Calculated properties

3C-SiC in F-43m, Zr on C's site, neutral, Zr relaxed off the site, like an interstitial beside a vacancy, 1e20 defects/cm³; r²SCAN + T-matrix and Boltzmann transport (remark: this method missed its lab check; may not be converged in the phonon mesh); relative decrease in lattice thermal conductivity κL at 300 K 72 %; increase in inverse thermal conductivity at 300 K 5.0 m K/kW
aluminum arsenide, P_Al defect, charge state +2, free-carrier scattering neglected, defect concentration 1 × 10²⁰ cm⁻³; HSE06 (partly with r²SCAN force constants) + T-matrix and Boltzmann transport (remark: the same calculation in r2SCAN missed its lab check on dopants that give free carriers; the defect's scattering is probably a little low); relative decrease in lattice thermal conductivity κL at 300 K 41 %; increase in inverse thermal conductivity at 300 K 6.9 m K/kW
α-alumina, As_O defect, defects of charge -1 at 1×10²⁰ cm⁻³, no scattering by free electrons or holes, mean over crystal directions; HSE06 (partly with r²SCAN force constants) + T-matrix and Boltzmann transport (remark: the same calculation in r2SCAN missed its lab check on dopants that give free carriers; the defect's scattering is probably a little low); relative decrease in lattice thermal conductivity κL at 300 K 36 %; increase in inverse thermal conductivity at 300 K 15 m K/kW
zinc-blende aluminum phosphide, B_Al defect, defect conc. 1E20/cm³, charge 0; r²SCAN + T-matrix and Boltzmann transport (remark: this method missed its lab check); relative decrease in lattice thermal conductivity κL at 300 K 34 %; increase in inverse thermal conductivity at 300 K 4.8 m K/kW
aluminum nitride, vacancy on the Al sublattice, defects of charge -3 at 1×10²⁰ cm⁻³, no scattering by free electrons or holes, mean over crystal directions; r²SCAN + T-matrix and Boltzmann transport (remark: this method missed its lab check on dopants that give free carriers; the defect's scattering is probably a little low; a lower structure may have been missed; this charge state may not be the stable one); relative decrease in lattice thermal conductivity κL at 300 K 60 %; increase in inverse thermal conductivity at 300 K 4.3 m K/kW
diamond-cubic Ge in Fd-3m, Y on Ge's site, charge -1, Y relaxed off the site, no free-carrier scattering, 1e20 defects/cm³; HSE06 (partly with r²SCAN force constants) + T-matrix and Boltzmann transport (remark: the same calculation in r2SCAN missed its lab check on dopants that give free carriers; from a small supercell, whose images affect the defect strongly; rough, as an atom is too loosely held to be harmonic); relative decrease in lattice thermal conductivity κL at 300 K 65 %; increase in inverse thermal conductivity at 300 K 28 m K/kW
indium gallium zinc oxide in R3m, no. 160, Na_Zn defect, ordered host, defect charge -1, defect density 1E20/cm³, carrier scattering of phonons omitted, direction-averaged; HSE06 (partly with r²SCAN force constants) + T-matrix and Boltzmann transport (remark: the same calculation in r2SCAN missed its lab check on dopants that give free carriers; the defect's scattering is probably a little low; the change in the bonds probably reaches beyond the atoms calculated; the real, disordered material conducts heat much less well; probably a little high, from the phonon mesh); relative decrease in lattice thermal conductivity κL at 300 K 7.9 %; increase in inverse thermal conductivity at 300 K 3.4 m K/kW
MgO in Fm-3m, Mn on Mg's site, neutral, 5 unpaired electrons, 1e20 defects/cm³; PBEsol (partly with r²SCAN force constants) + T-matrix and Boltzmann transport (remark: the same calculation in r2SCAN missed its lab check; leaves out scattering by the defect's spin or reorientation); relative decrease in lattice thermal conductivity κL at 300 K 15 %; increase in inverse thermal conductivity at 300 K 3.2 m K/kW
bixbyite In2O3 in Ia-3, Al on In's site, S6-symmetric In site, charge +2, no free-carrier scattering, 1e20 defects/cm³; PBEsol (partly with r²SCAN force constants) + T-matrix and Boltzmann transport (remark: the same calculation in r2SCAN missed its lab check on dopants that give free carriers; the defect's scattering is probably a little low; rough, as an atom is too loosely held to be harmonic); relative decrease in lattice thermal conductivity κL at 300 K 29 %; increase in inverse thermal conductivity at 300 K 32 m K/kW
diamond (carbon), Feᵢ defect, charge state -2, free-carrier scattering neglected, defect concentration 1 × 10²⁰ cm⁻³; r²SCAN + T-matrix and Boltzmann transport (remark: this method missed its lab check on dopants that give free carriers); relative decrease in lattice thermal conductivity κL at 300 K 82 %; increase in inverse thermal conductivity at 300 K 2.0 m K/kW
zinc-blende GeSi in F4̄3m, no. 216, Nb_Ge defect, ordered supercell, defect charge +1, Nb displaced from the lattice site after relaxation, defect density 1e20 cm^-3, excluding scattering by free carriers; PBEsol (partly with r²SCAN force constants) + T-matrix and Boltzmann transport (remark: the same calculation in r2SCAN missed its lab check on dopants that give free carriers; from a small supercell, whose images affect the defect strongly; the real, disordered material conducts heat much less well); relative decrease in lattice thermal conductivity κL at 300 K 61 %; increase in inverse thermal conductivity at 300 K 15 m K/kW
wurtzite ZnO in P63mc, Zr on Zn's site, charge +2, no free-carrier scattering, 1e20 defects/cm³, averaged over directions; r²SCAN + T-matrix and Boltzmann transport (remark: this method missed its lab check on dopants that give free carriers; the defect's scattering is probably a little low; the change in the bonds probably reaches beyond the atoms calculated); relative decrease in lattice thermal conductivity κL at 300 K 39 %; increase in inverse thermal conductivity at 300 K 13 m K/kW
zinc-blende boron nitride, Liᵢ defect, charge state +1, free-carrier scattering neglected, defect concentration 1 × 10²⁰ cm⁻³; PBEsol (partly with r²SCAN force constants) + T-matrix and Boltzmann transport (remark: the same calculation in r2SCAN missed its lab check on dopants that give free carriers; the defect's scattering is probably a little low); relative decrease in lattice thermal conductivity κL at 300 K 25 %; increase in inverse thermal conductivity at 300 K 0.38 m K/kW
monoclinic hafnium oxide, La_Hf defect, defects of charge -1 at 1×10²⁰ cm⁻³, no scattering by free electrons or holes, mean over crystal directions; HSE06 (partly with r²SCAN force constants) + T-matrix and Boltzmann transport (remark: the same calculation in r2SCAN missed its lab check on dopants that give free carriers; the defect's scattering is probably a little low; the host's anharmonic force constants fit less well than usual); relative decrease in lattice thermal conductivity κL at 300 K 17 %; increase in inverse thermal conductivity at 300 K 15 m K/kW
beta-Si3N4 in P63/m, interstitial Fe, charge +1, 3 unpaired electrons, no free-carrier scattering, 1e20 defects/cm³, averaged over directions; HSE06 (partly with r²SCAN force constants) + T-matrix and Boltzmann transport (remark: the same calculation in r2SCAN missed its lab check on dopants that give free carriers; the defect's scattering is probably a little low; leaves out scattering by the defect's spin or reorientation; this method makes the pure crystal's conductivity far too high; a defect's relative effect may be much too large); relative decrease in lattice thermal conductivity κL at 300 K 29 %
gallium arsenide, I_As defect, charge state +2, free-carrier scattering neglected, defect concentration 1 × 10²⁰ cm⁻³; HSE06 (partly with r²SCAN force constants) + T-matrix and Boltzmann transport (remark: the same calculation in r2SCAN missed its lab check on dopants that give free carriers; the defect's scattering is probably a little low); relative decrease in lattice thermal conductivity κL at 300 K 47 %; increase in inverse thermal conductivity at 300 K 19 m K/kW